Calculated properties

1. HfZrN2O (I4mm), (100) surface, 8.0 Å film: TM ionization potential 4.78 eV
2. hexagonal MgO (magnesium oxide) (No. 186), (11$\bar{2}$0) face, 6.5 Å thick: TM ionization potential 5.62 eV [measured: MgO (Fm-3m): ionisation energy = 9.1 eV (UPS)]
3. trigonal MgPb$_2$S$_2$Se(11$\bar{2}$0) (No. 156), 10.1 Å thick: r²SCAN ionization potential 4.76 eV
4. trigonal SrCuO$_6$I(11$\bar{2}$0) (No. 149), 5.1 Å thick: GGA-PBEsol ionization potential 6.13 eV
5. ScInS$_2$, (11$\bar{2}$0)-oriented film, thickness ≈ 7 Å, indices referred to the ordered cell, Se substituted for the outermost S: HSEsol ionization potential 5.10 eV
6. Ca2MgO3 (Immm), (001) surface, 14.6 Å film: rMS-RPBEl ionization potential 3.11 eV
7. CuAsO4 (I41md), (110) surface, 9.0 Å film: r²SCAN ionization potential 7.81 eV
8. tetragonal MgAg$_2$GeTe$_4$(100) (No. 121), 6.3 Å thick: GGA-PBEsol ionization potential 5.37 eV
9. triclinic Ba$_2$Se$_3$(010) (No. 2), 14.7 Å thick: GGA-PBEsol ionization potential 3.60 eV
10. orthorhombic Mg$_3$SSe$_2$(100) (No. 71), 3.8 Å thick: EV93 ionization potential 5.23 eV
11. rhombohedral NaPrS$_2$(11$\bar{2}$0) (No. 166), 4.1 Å thick: GGA-PBEsol ionization potential 3.55 eV
12. Si (silicon), (311) face, H-terminated 13.1 Å slab: N12 ionization potential 4.63 eV
13. orthorhombic CoPTe(010) (No. 29), 11.6 Å thick: r²SCAN ionization potential 5.08 eV
14. SnTeS4 (C2/m), sheet, 5 layers: SG4 (remark: doubtful: the cell may not be fully relaxed) ionization potential 5.69 eV
15. orthorhombic ZrSnS$_3$Se (No. 31), nanosheet, 5 layers thick: r²SCAN+D3(BJ) (remark: doubtful) ionization potential 6.51 eV
16. orthorhombic Cd$_2$OSe(100) (No. 36), 7.5 Å thick: GGA-PBEsol ionization potential 5.95 eV
17. InSeO3F (P-1), (001) surface, 19.6 Å film: HSE ionization potential 7.95 eV
18. monoclinic Tl$_2$HSBr(100) (No. 11), 18.0 Å thick: GGA-PBEsol ionization potential 4.83 eV
19. MgHg4STe4 (I-4m2), (100) surface, 4.5 Å film: PBEsol+D3 ionization potential 5.30 eV
20. InSeF (C2/m), sheet, 1 layer: BEEF-vdW ionization potential 6.39 eV
21. Cd2ZnS2Te (P3m1), (11-20) surface, 10.4 Å film: PBEsol+D3(BJ) ionization potential 5.25 eV
22. monoclinic GaAlP$_2$(001) (No. 11), 19.3 Å thick: LDA ionization potential 4.97 eV
23. cubic NaTl$_2$AlF$_6$(110) (No. 225), 8.8 Å thick: HSE ionization potential 7.48 eV
24. monoclinic WMoS$_3$Se (No. 10), nanosheet, 2 layers thick: HSE12s ionization potential 6.08 eV